Computed values

NpLiN2 in #141
functional: r²SCAN
theoretical energy band gap: 0.00 eV

Sc4IrAl in F-43m
functional: r²SCAN
theoretical energy band gap: 0.00 eV

Pd3SrSi2 in #12
functional: HSE06
theoretical energy band gap: 0.00 eV

PdCuRbF5 in #62
functional: HSE06
theoretical energy band gap: 3.05 eV

PbCs2I3Cl in #71
functional: HSE06
theoretical energy band gap: 2.51 eV

Ba6P2SBr2 in #12
functional: HSE06
theoretical energy band gap: 0.00 eV

Au2IrTi2 in #65
functional: r²SCAN
theoretical energy band gap: 0.00 eV

ScCs9O4 in #140
functional: HSE06
theoretical energy band gap: 0.00 eV

Sn3FeCa in #107
functional: r²SCAN
theoretical energy band gap: 0.00 eV

TiHf4C5 in #87
functional: HSE06
theoretical energy band gap: 0.00 eV

Ca5Pu3N8 in R-3m
functional: r²SCAN
theoretical energy band gap: 0.00 eV

Na3SiTe3 in P21/c
functional: HSE06
theoretical energy band gap: 2.72 eV

Ba8Pd2As in P-1
functional: r2SCAN+rVV10
theoretical energy band gap: 0.00 eV

CdLa2GeO6 in #148
functional: HSE06
theoretical energy band gap: 4.74 eV

C12H20Si2 in C2221
functional: HSE06
theoretical energy band gap: 6.05 eV

AgK5Cl6 in #12
functional: HSE06
theoretical energy band gap: 4.95 eV

CaGeO3 in C2/c
functional: HSE06
theoretical energy band gap: 5.14 eV

Cm2SnS5 in #55
functional: HSE06
theoretical energy band gap: 0.79 eV

PuYCl6 in #5
functional: HSE06
theoretical energy band gap: 3.56 eV

YHfZn17 in R3m
functional: r²SCAN
theoretical energy band gap: 0.00 eV

Mn2AgNaBr6 in #146
functional: HSE06
theoretical energy band gap: 3.98 eV

La2SbTe3 in #129
functional: HSE06
theoretical energy band gap: 0.00 eV

HgCu3Rb4F12 in #229
functional: HSE06
theoretical energy band gap: 1.89 eV

CaSbS2I in #12
functional: HSE06
theoretical energy band gap: 1.90 eV